{"formula": "AlN(000-1) under H coverage", "case": "neutral Sb atom on N's site, three-quarter H coverage of the outermost atoms, 1.00 nm² cell", "xc": "HSE06-D3(BJ)//r2SCAN+rVV10", "remark": "r2SCAN+rVV10 missed its lab check; includes a rearrangement of the surface", "segregation energy from the fifth atomic layer to the top atomic layer (a covered site) (negative if favourable) [eV]": -3.59, "segregation energy from the fifth atomic layer to the top atomic layer (a threefold site) (negative if favourable) [eV]": -5.20, "segregation energy from the fifth atomic layer to the third atomic layer (negative if favourable) [eV]": -0.21}